Computed values

formula; space group; case; functional; remark; result
W; Pm-3n, no. 223; one chlorine atom captured by a single vacancy, the lowest of the inequivalent W sites, Cl next to 8 W, including the vacancy's formation, Cl taken from Cl2 gas; RPBE on rescaled r2SCAN geometries; not checked against measurements; "solution energy E_sol excluding zero-point energy 4.71 eV; energy of solution corrected for zero-point vibrations using r2SCAN frequencies 4.73 eV"
tungsten nitride (WN); Pm-3m, no. 221; vanadium interstitial; PBEsol on r2SCAN geometries; not checked against measurements; solution energy of V relative to bulk V -1.75 eV
molybdenum silicide (MoSi2); I4/mmm, no. 139; Mn(Si), rich limits set by the pure elements or spontaneous vacancies, ignoring other compounds; PBEsol on r2SCAN geometries; "not checked against measurements; may not be converged with the cell's size"; "solution energy of Mn under Mo-rich conditions, relative to bulk Mn 1.18 eV; solution energy of Mn under Si-rich conditions, relative to bulk Mn 2.08 eV"
amorphous MgSiO3; -; one Ar atom, at one cell's lowest site, centred 2.56 Å from the nearest atom of the undisturbed glass, closest contact Ar to Mg 2.56 Å; r2SCAN on r2SCAN+rVV10 geometries; "not checked against measurements; a learned potential made the glass; bonds of the glass change"; energy of solution from the gas phase (negative if energetically favourable) 0.53 eV
iridium silicide (IrSi); Pnma, no. 62; Mg(i); PBEsol on r2SCAN geometries; "not checked against measurements; it pushes an atom of Ir off its site"; solution energy of Mg relative to bulk Mg 1.84 eV
niobium silicide (NbSi2); P6222, no. 180; Zr(Si), rich limits set by the pure elements or spontaneous vacancies, ignoring other compounds; optB86b-vdW on r2SCAN geometries; not checked against measurements; "solution energy of Zr under Nb-rich conditions, relative to bulk Zr 0.95 eV; solution energy of Zr under Si-rich conditions, relative to bulk Zr 1.75 eV"
Pt-Al compound PtAl2; Fm-3m, no. 225; K(Al); optB86b-vdW on r2SCAN geometries; not checked against measurements; solution energy of K relative to bulk K and bulk Al 3.52 eV
ruthenium silicide (RuSi); Pm-3m, no. 221; Mo(Ru), rich limits set by the pure elements or spontaneous vacancies, ignoring other compounds; DFT-r2SCAN; "not checked against measurements; may not be converged with the cell's size"; "solution energy of Mo under Ru-rich conditions, relative to bulk Mo -0.26 eV; solution energy of Mo under Si-rich conditions, relative to bulk Mo -0.53 eV"
hafnium boride (HfB2); P6/mmm, no. 191; Y(Hf); optB86b-vdW on r2SCAN geometries; "not checked against measurements; may not be converged with the cell's size"; solution energy of Y relative to bulk Y and bulk Hf 1.12 eV
Co; P63/mmc, no. 194; C(i), ferromagnetic, most stable site, C next to 6 Co, C taken from diamond; r2SCAN on rescaled RPBE geometries; "the same calculation in RPBE missed its lab check on heats of solution; this functional tends to overestimate metals' moments"; solution energy E_sol excluding zero-point energy 1.15 eV
Ti2AlN; P63/mmc; Zn on Ti's site; RPBE on r2SCAN geometries; not checked against measurements; solution energy of Zn relative to bulk Zn and bulk Ti 2.79 eV
MoN; Pnma; In on Mo's site; PBEsol on r2SCAN geometries; "not checked against measurements; the perfect host can distort, which makes this less sure"; solution energy of In relative to bulk In and bulk Mo 3.44 eV